{"compound": "amorphous SiO2 surface with an OH density of 4.1 nm⁻²", "system": "reaction [C4H6O2]H* + RuO4 → [C4H6O2]ORuO2(OH)* at a full inhibitor layer of butanoic acid (bound by nPrCOOH + OH* → C4H7O2* + H2O; 3.4 per nm²), 1.45 nm² surface unit cell, gas-phase pressure of 10 Pa", "method": "transition-state theory on optB88-vdW//r2SCAN+rVV10", "remark": "not checked against measurements; one patch of a glass that a learned potential made; the slab has a lower form; with estimated vibrations", "activation energy of the reaction from the adsorbed state, from the local Arrhenius slope at 250 °C [eV]": 0.96, "log10 of the surface reaction rate constant relative to the adsorbed state, k in s⁻¹, T = 250 °C": 3.1, "log10 of the back-reaction rate constant in s⁻¹ at 250 °C": -2.5, "log10 γ (γ = reaction probability per collision) at 250 °C": -7.6}
{"compound": "bare Mo(110)", "system": "reaction benzaldehyde → C7H5O* + H* (by C-H scission), 1.12 nm² cell, gas at 10 Pa", "method": "transition-state theory on rev-vdW-DF2//r2SCAN+rVV10", "remark": "this method missed its lab check on sticking probabilities", "activation energy of the reaction from the adsorbed state, from the local Arrhenius slope at 250 °C [eV]": 0.54, "log10 of the surface reaction rate constant relative to the adsorbed state, k in s⁻¹, T = 250 °C": 7.9, "log10 of the back-reaction rate constant in s⁻¹ at 250 °C": 5.0, "log10 γ (γ = reaction probability per collision) at 250 °C": 0.0}
{"compound": "amorphous Al2O3 surface with an OH density of 7.2 nm⁻²", "system": "reaction [C2H3O2]* + Mo(MeCp)(CO)2(NO) → [C2H3O2]Mo(MeCp)(CO)(NO)* + CO (Mo(MeCp)(CO)2(NO) = dicarbonyl(methylcyclopentadienyl)(nitrosyl)molybdenum) at a full inhibitor layer of acetic acid (bound by AcOH + OH* → C2H3O2* + H2O; 5.4 per nm²), less one molecule per cell,, 1.11 nm² surface unit cell, gas-phase pressure of 10 Pa", "method": "transition-state theory on HSE06-D3(BJ)//r2SCAN+rVV10", "remark": "not checked against measurements; an unconfirmed saddle; one patch of a glass that a learned potential made; the reference layer relaxed to a lower form; the slab has a lower form; with estimated vibrations", "activation energy of the reaction from the adsorbed state, from the local Arrhenius slope at 250 °C [eV]": 2.01, "log10 of the surface reaction rate constant relative to the adsorbed state, k in s⁻¹, T = 250 °C": -6.5, "log10 of the back-reaction rate constant in s⁻¹ at 250 °C": 5.6, "log10 γ (γ = reaction probability per collision) at 250 °C": -16.1}
{"compound": "amorphous Si3N4 with surface densities of 4.3 NH2 and 4.3 NH per nm²", "system": "reaction APTES → SiC9H23NO3* (in which the surface's N-Si bond parts; APTES = (3-aminopropyl)triethoxysilane), 1.16 nm² surface unit cell, gas-phase pressure of 10 Pa", "method": "transition-state theory on rev-vdW-DF2//r2SCAN+rVV10", "remark": "this method missed its lab check on sticking probabilities; crowded by its periodic images; its edge-sharing tetrahedra may be unusually reactive; one patch of a glass that a learned potential made; the slab has a lower form; with estimated vibrations", "activation energy of the reaction from the adsorbed state, from the local Arrhenius slope at 250 °C [eV]": 1.48, "log10 of the surface reaction rate constant relative to the adsorbed state, k in s⁻¹, T = 250 °C": 0.2, "lg(rf / s⁻¹) per site, reverse reaction excluded, T = 250 °C": -5.4}
{"compound": "Cu2O(100) with 5.6×10¹⁴ cm⁻² bridging OH (copper native oxide model)", "system": "reaction [C2H5O]* + Hf(NMe2)4 → NMe2* + [C2H5O]Hf(NMe2)3 (Hf(NMe2)4 = tetrakis(dimethylamido)hafnium) at a full inhibitor layer of ethanol (bound by EtOH + OH* → C2H5O* + H2O; 5.6 per nm²), 1.43 nm² surface unit cell, gas-phase pressure of 10 Pa", "method": "transition-state theory on r2SCAN+rVV10", "remark": "not checked against measurements; a higher saddle may lie on the way; from a constrained structure, not a true saddle; with estimated vibrations", "activation energy of the reaction from the adsorbed state, from the local Arrhenius slope at 250 °C [eV]": 1.99, "log10(ν / s⁻¹) of the reaction out of the adsorbed state at 250 °C": 9.9, "log10 of the surface reaction rate constant relative to the adsorbed state, k in s⁻¹, T = 250 °C": -9.2, "log10 γ (γ = reaction probability per collision) at 250 °C": -23.7}
{"compound": "pristine W(110)", "system": "reaction HfCp(NMe2)3 → C11H22HfN3* + H* (by C-H scission; HfCp(NMe2)3 = (cyclopentadienyl)tris(dimethylamido)hafnium) at a full inhibitor layer of butanethiol (bound by BuSH → C4H9* + S* + ½ H2; 2.7 per nm²), less one molecule per cell,, 1.48 nm² surface unit cell, gas-phase pressure of 10 Pa", "method": "transition-state theory on optB88-vdW//r2SCAN+rVV10", "remark": "not checked against measurements; an unconfirmed saddle; with estimated vibrations", "activation energy of the reaction from the adsorbed state, from the local Arrhenius slope at 250 °C [eV]": 0.33, "log10 of the surface reaction rate constant relative to the adsorbed state, k in s⁻¹, T = 250 °C": 9.9, "log10 of the back-reaction rate constant in s⁻¹ at 250 °C": 3.9, "log10 γ (γ = reaction probability per collision) at 250 °C": -1.1}
{"compound": "pristine Ru(0001)", "system": "reaction Hf(MeCp)2Me(OMe) → C14H19HfO* + H* (by C-H scission; Hf(MeCp)2Me(OMe) = methoxo(methyl)bis(methylcyclopentadienyl)hafnium) at a full inhibitor layer of trimethoxy(propyl)silane (bound by Si(nPr)(OMe)3 → SiC6H15O3* + ½ H2; 1.9 per nm²), 1.57 nm² surface unit cell, gas-phase pressure of 10 Pa", "method": "transition-state theory on r2SCAN+rVV10", "remark": "not checked against measurements; with estimated vibrations", "activation energy of the reaction from the adsorbed state, from the local Arrhenius slope at 250 °C [eV]": 1.91, "log10(ν / s⁻¹) of the reaction out of the adsorbed state at 250 °C": 10.5, "log10 of the surface reaction rate constant relative to the adsorbed state, k in s⁻¹, T = 250 °C": -7.9, "log10 γ (γ = reaction probability per collision) at 250 °C": -20.0}
{"compound": "amorphous Ta2O5 surface with an OH density of 4.7 nm⁻²", "system": "reaction OH* + BuSH → SBu* + H2O (BuSH = butanethiol), 1.27 nm² surface unit cell, gas-phase pressure of 10 Pa", "method": "transition-state theory on ωB97M-V//r2SCAN+rVV10", "remark": "r2SCAN+rVV10 missed its lab check on sticking probabilities; a lower path may exist; one patch of a glass that a learned potential made; the slab has a lower form", "activation energy of the reaction from the adsorbed state, from the local Arrhenius slope at 250 °C [eV]": 1.24, "log10 of the surface reaction rate constant relative to the adsorbed state, k in s⁻¹, T = 250 °C": 0.4, "log10 of the back-reaction rate constant in s⁻¹ at 250 °C": 5.6, "log10 γ (γ = reaction probability per collision) at 250 °C": -6.3}
{"compound": "amorphous HfO2 surface with an OH density of 6.7 nm⁻²", "system": "reaction [C4H10O3P]H* + Hf(OtBu)4 → [C4H10O3P]Hf(OtBu)3* + tBuOH (Hf(OtBu)4 = tetrakis(tert-butoxo)hafnium) at a full inhibitor layer of butylphosphonic acid (bound by BuPO3H2 + OH* → PC4H10O3* + H2O; 3.3 per nm²), 1.19 nm² surface unit cell, gas-phase pressure of 10 Pa", "method": "transition-state theory on r2SCAN+rVV10", "remark": "not checked against measurements; crowded by its periodic images; one patch of a glass that a learned potential made; with estimated vibrations", "activation energy of the reaction from the adsorbed state, from the local Arrhenius slope at 250 °C [eV]": 1.32, "log10(ν / s⁻¹) of the reaction out of the adsorbed state at 250 °C": 10.3, "log10 of the surface reaction rate constant relative to the adsorbed state, k in s⁻¹, T = 250 °C": -2.4}
{"compound": "model native oxide of W: a-WO3, 4.1 OH nm⁻²", "system": "reaction O-H* + Ru(EtCp)2 → O-Ru(EtCp)* + EtCpH (Ru(EtCp)2 = bis(ethylcyclopentadienyl)ruthenium) at a full inhibitor layer of butylphosphonic acid (bound by BuPO3H2 + OH* → PC4H10O3* + H2O; 1.4 per nm²), 1.46 nm² surface unit cell, gas-phase pressure of 10 Pa", "method": "transition-state theory on optB88-vdW//r2SCAN+rVV10", "remark": "not checked against measurements; an upper limit; from a constrained structure, not a true saddle; its electronic state is in doubt; one patch of a glass that a learned potential made; with estimated vibrations", "activation energy of the reaction from the adsorbed state, from the local Arrhenius slope at 250 °C [eV]": 1.19, "log10 of the surface reaction rate constant relative to the adsorbed state, k in s⁻¹, T = 250 °C": 1.7}
{"compound": "pristine Cu(111)", "system": "reaction HCOOH → O2CH* + H* (by O-H scission), 0.88 nm² surface unit cell, gas-phase pressure of 10 Pa", "method": "transition-state theory on rev-vdW-DF2//r2SCAN+rVV10", "remark": "this method missed its lab check on sticking probabilities", "activation energy of the reaction from the adsorbed state, from the local Arrhenius slope at 250 °C [eV]": 0.46, "log10 of the surface reaction rate constant relative to the adsorbed state, k in s⁻¹, T = 250 °C": 8.5, "log10 of the back-reaction rate constant in s⁻¹ at 250 °C": 5.3, "log10 γ (γ = reaction probability per collision) at 250 °C": -4.3}
{"compound": "clean TiN(100)", "system": "reaction [C4H9S]* + MoCp2H2 → H* + [C4H9S]MoH(C5H5)2 (MoCp2H2 = bis(cyclopentadienyl)dihydridomolybdenum) at a full inhibitor layer of butanethiol (bound by BuSH → C4H9S* + ½ H2; 5.6 per nm²), less one molecule per cell,, 1.78 nm² surface unit cell, gas-phase pressure of 10 Pa", "method": "transition-state theory on rev-vdW-DF2//r2SCAN+rVV10", "remark": "not checked against measurements; a higher saddle may lie on the way; from a constrained structure, not a true saddle; the reference layer relaxed to a lower form; with estimated vibrations", "activation energy of the reaction from the adsorbed state, from the local Arrhenius slope at 250 °C [eV]": 2.76, "log10 of the surface reaction rate constant relative to the adsorbed state, k in s⁻¹, T = 250 °C": -14.3, "log10 γ (γ = reaction probability per collision) at 250 °C": -28.1}